First-principles data

Task: estimate the r2SCAN+U+rVV10 result for MoF4 [I4/mmm].
Answer: ρ_calc 4.56 g/cm3 and decomposition energy (negative if stable) 27 meV per atom

Task: estimate the DFT-r2SCAN result for Al7O3(PO4)5 [P1].
Answer: ρ_calc 2.48 g/cm3, decomposition energy (negative if stable) 40 meV per atom and E_coh 5.95 eV atom⁻¹

Q: What does DFT-r2SCAN give for Ca4Ti2Ta3N9 [P-3m1]?
A: The ρ_calc is 7.35 g/cm3, the decomposition energy (negative if stable) is 43 meV per atom, the E_coh is 6.23 eV atom⁻¹ and the total DOS at the Fermi energy is 0.31 per eV per atom.

Q: What does DFT-r2SCAN give for RuSi2 (ruthenium silicide) [P4/mmm]?
A: The ρ_calc is 6.10 g/cm3, the decomposition energy (negative if stable) is 157 meV per atom, the E_coh is 5.62 eV atom⁻¹ and the total DOS at the Fermi energy is 0.25 per eV per atom.

Task: estimate the DFT-r2SCAN result for HgZnI4 [I-4].
Answer: ρ_calc 5.21 g/cm3, decomposition energy (negative if stable) 1 meV per atom and E_coh 1.70 eV atom⁻¹

Task: estimate the r2SCAN+rVV10 result for ordered Sr0.5Ca0.5Se [R-3m].
Answer: ρ_calc 4.23 g/cm3, decomposition energy (negative if stable) 10 meV per atom and E_coh 4.74 eV atom⁻¹

Task: estimate the r2SCAN+U result for MgNb2O4 (magnesium niobium oxide) [Pnnm].
Answer: ρ_calc 5.83 g/cm3

Task: estimate the r2SCAN+rVV10 result for B5C2 [C2/c].
Answer: ρ_calc 2.71 g/cm3, decomposition energy (negative if stable) 52 meV per atom and E_coh 6.77 eV atom⁻¹

Task: estimate the DFT-r2SCAN result for intermetallic K2RuSn4 [I4/mcm].
Answer: ρ_calc 4.25 g/cm3, E_coh 3.22 eV atom⁻¹ and total DOS at the Fermi energy 0.553 per eV per atom

Task: estimate the r2SCAN+U result for monoclinic copper(II) niobate [P2_1/c].
Answer: ρ_calc 5.57 g/cm3 and decomposition energy (negative if stable) -8 meV per atom
Experiment gives CuNb2O6 (phase not stated) a density of 5.6 g/cm³.

Task: estimate the r2SCAN+rVV10 result for ordered In0.2Al0.8N [I-4].
Answer: ρ_calc 4.33 g/cm3, decomposition energy (negative if stable) 41 meV per atom and E_coh 5.49 eV atom⁻¹

Q: What does DFT-r2SCAN give for Cu2BeTiSe4 (copper beryllium titanium selenide) [P-42m]?
A: The ρ_calc is 4.83 g/cm3, the decomposition energy (negative if stable) is 15 meV per atom and the E_coh is 4.09 eV atom⁻¹.